Formula, Symmetry, System, experiment, Theory, Remark, Theoretical energy band gap [eV]
Be6CdHgSe8, F-43m, -, -, TPSSh, -, 2.62
monoclinic Ge4 Pd3 Pt1, "Pm, #6", shear strain of +1.12% between the [100] and [010] directions, -, DFT-r2SCAN, -, 0.00
monoclinic Au8 Cu2 Mn1, "C2/m, #12", +1.5% biaxial strain parallel to (100), -, DFT-PBEsol, -, 0.00
tetragonal Au1 N1 V3, "P4/mmm, #123", cell parameters taken from Mn3AuN, -, DFT-HSE06, -, 0.00
trigonal Br6 Cs1 Sb1 Sn1, "P312, #149", -, -, DFT-PBEsol, -, 2.37
tetragonal Ga1 Ni3, "I4/mmm, #139", [110] axis strained uniaxially by +1.5%, "unstrained Ga1 Ni3 (Cu3Au type, Pm-3m): band gap = 0 eV (a metal, no gap)", DFT-HSE06, -, 0.00
AuTaF6, R-3, -, -, PBE0, -, 4.38
Fe3B, I-42m, -1.5% biaxial strain in the (001) plane, -, DFT-HSE06, -, 0.00
tetragonal P3 Sc2 Y1, "I4/mmm, #139", -, -, DFT-PBEsol, -, 0.00
tetragonal Al1 B1 P1 Sb1, "P-4m2, #115", -, -, DFT-HSE06, doubtful, 0.24
rhombohedral Au2 Pd1 Y4 Zn1, "R-3m, #166", [11-20] axis strained uniaxially by -2%, -, PBEsol+DMFT, -, 0.00
MoTa2Se3Te3, P3m1, -, -, DFT (LDA), -, 0.00
tetragonal Ga1 Mo1, "I41/amd, #141", -, -, rSCAN, -, 0.00
BaCo2Si, P63/mmc, "-3.6% biaxial strain in the (0001) plane, other dimensions held", -, HSE12, -, 0.00
C16H8F6O6S2, P-1, at 1.5 GPa, -, rVV10, -, 1.71
monoclinic Pd4 Sc1 Sr2 Y1 Zn4, "C2/m, #12", -, -, HISS, -, 0.00
orthorhombic Ag2 In1 Sb1 Se4, "Ama2, #40", -, -, DFT-HSE06, -, 0.55
Mn3WO6, R-3, "-1.5% uniaxial strain along [11-20], other dimensions held", -, DFT-PBEsol, not the ground state, 0.21
Eu2Zn7Al, P-4m2, +1% uniaxial strain along [110], -, DFT-HSE06, -, 0.00
trigonal Au3 In3 Ni3 Pd1, "P3m1, #156", -, -, SOGGA11, -, 0.00
trigonal Ba1 Se3 Y2, "P-3m1, #164", "P3m1 chemical order, 33% hetero-pairs", -, DFT-r2SCAN, -, 0.00
MnFeZn4, Immm, +3.38% shear strain between [100] and [001], -, DFT-HSE06, -, 0.00
rhombohedral F1 Lu1 S1, "R-3m, #166", shear strain of +3.38% between the [0001] and [11-20] directions, -, r2SCAN+D3(BJ)-ATM, -, 2.66
orthorhombic Co3 Cu2 Pt1, "Amm2, #38", -, -, PBEsol+DMFT, -, 0.00